AuCu I, Sn-on-Au substitution (SnAu), 1 out of 16 | DFT-r2SCAN | density of electronic states g(E) within roughly 0.4 eV on either side of the Fermi level 0.274 states/eV per atom
AgCu<sub>7</sub> (space group No. 65), neutral missing Cu atom (VCu) (site 3 of 3), supercell of 32 atoms | r2SCAN+SOC | density of electronic states g(E) within roughly 0.4 eV on either side of the Fermi level 0.288 states/eV per atom
Ba<sub>4</sub>Sb<sub>3</sub> (space group No. 220), Cs-on-Ba substitution (CsBa), 1 out of 16 | LAK | density of electronic states g(E) within roughly 0.4 eV on either side of the Fermi level 0.987 states/eV per atom
MoPt<sub>9</sub>In<sub>2</sub> (space group No. 123), neutral missing Pt atom (VPt) (site 3 of 4), supercell of 24 atoms | DFT-r2SCAN | density of electronic states g(E) within roughly 0.4 eV on either side of the Fermi level 0.604 states/eV per atom
Ti<sub>3</sub>PtO (space group No. 140), Zr-on-Ti substitution (ZrTi) (15-fold site), 4.17% Zr substitution | BEEF-vdW | density of electronic states g(E) within roughly 0.4 eV on either side of the Fermi level 0.990 states/eV per atom
Sc<sub>2</sub>Se (space group No. 164) | DFT-PBEsol | density of electronic states g(E) within roughly 0.4 eV on either side of the Fermi level 1.110 states/eV per atom
ordered PdSe<sub>0.5</sub>S<sub>1.5</sub> (space group No. 4) | MS-PBEl | density of electronic states g(E) within roughly 0.4 eV on either side of the Fermi level 0.170 states/eV per atom
PdAu<sub>2</sub>Zn<sub>5</sub> (space group No. 12), Pt-on-Pd substitution (PtPd), 1 out of 4 | DFT-PBEsol | density of electronic states g(E) within roughly 0.4 eV on either side of the Fermi level 0.236 states/eV per atom
PtPd<sub>3</sub>Ni<sub>4</sub>Si<sub>8</sub> (space group No. 6), neutral missing Pd atom (VPd) (site 1 of 3), supercell of 32 atoms | DFT (LDA) | density of electronic states g(E) within roughly 0.4 eV on either side of the Fermi level 0.289 states/eV per atom
Cs<sub>2</sub>ZnF<sub>5</sub> (space group No. 123) | v2-sregTM (remark: doubtful: the average over energy may be far from the value at the Fermi level itself, and can even change the other way) | density of electronic states g(E) within roughly 0.4 eV on either side of the Fermi level 0.532 states/eV per atom
InPd4Bi2Sb (space group Imm2) | vdW-DF-cx | density of electronic states g(E) within roughly 0.4 eV on either side of the Fermi level 0.480 states/eV per atom
Mo<sub>2</sub>Ru<sub>4</sub>CuAl (space group No. 166), neutral missing Mo atom (VMo), supercell of 32 atoms | HSE12 | density of electronic states g(E) within roughly 0.4 eV on either side of the Fermi level 0.315 states/eV per atom
CaPtGe (space group No. 198) | DFT-HSE06 | density of electronic states g(E) within roughly 0.4 eV on either side of the Fermi level 0.220 states/eV per atom | polycrystalline shear modulus in the Voigt-Reuss-Hill approximation 10.80 GPa | aggregate Young's modulus Y (VRH) 30.98 GPa | single-crystal elastic constant C11 81.77 GPa | single-crystal elastic constant C12 77.22 GPa | single-crystal elastic constant C44 26.09 GPa
A15 Ti<sub>3</sub>Au, Zn-on-Ti substitution (ZnTi), 1 out of 24 | DFT-r2SCAN (remark: doubtful: the average over energy may be far from the value at the Fermi level itself, and can even change the other way) | density of electronic states g(E) within roughly 0.4 eV on either side of the Fermi level 1.012 states/eV per atom
Ta<sub>2</sub>NbW<sub>4</sub> (space group No. 8) | DFT (LDA) | density of electronic states g(E) within roughly 0.4 eV on either side of the Fermi level 0.652 states/eV per atom
Ti3Pt (space group Pm-3n), Ir substituting for Pt, 12.5% Ir | DFT-HSE06 | density of electronic states g(E) within roughly 0.4 eV on either side of the Fermi level 0.865 states/eV per atom
Ga<sub>5</sub>AlN<sub>5</sub>As (space group No. 8), neutral missing N atom (VN) (site 2 of 5), supercell of 36 atoms | DFT-r2SCAN | density of electronic states g(E) within roughly 0.4 eV on either side of the Fermi level 0.099 states/eV per atom
Sr<sub>2</sub>Rh<sub>3</sub>Sn (space group No. 166) | DFT-HSE06 | density of electronic states g(E) within roughly 0.4 eV on either side of the Fermi level 0.398 states/eV per atom
HfZr<sub>6</sub>N<sub>7</sub> (space group No. 139), C-on-N substitution (CN) (site 1 of 4), 7.14% C substitution | DFT-PBEsol | density of electronic states g(E) within roughly 0.4 eV on either side of the Fermi level 0.305 states/eV per atom
BaSi (space group No. 62) | DFT (LDA) | density of electronic states g(E) within roughly 0.4 eV on either side of the Fermi level 0.471 states/eV per atom
D03 Fe3Ga (space group Fm-3m) | PBEsol+SOC | density of electronic states g(E) within roughly 0.4 eV on either side of the Fermi level 0.986 states/eV per atom | maximum spin magnetic moment on a single atom 2.360 Bohr magnetons | largest orbital moment magnitude on any atom 0.065 Bohr magnetons; vs measured: ordered moment = 2.18 μB (for Fe, 298 K, site D)
Sc<sub>4</sub>Pd<sub>2</sub>NiZn (space group No. 166), Cd-on-Zn substitution (CdZn), 1 out of 4 | HISS | density of electronic states g(E) within roughly 0.4 eV on either side of the Fermi level 0.507 states/eV per atom
NbSn<sub>4</sub>S<sub>8</sub>Se<sub>2</sub> (space group No. 164) | vdW-DF2 | density of electronic states g(E) within roughly 0.4 eV on either side of the Fermi level 0.202 states/eV per atom
Pt<sub>7</sub>Cu (space group No. 225), Li-on-Cu substitution (LiCu), 1 out of 4 | DFT-r2SCAN | density of electronic states g(E) within roughly 0.4 eV on either side of the Fermi level 1.076 states/eV per atom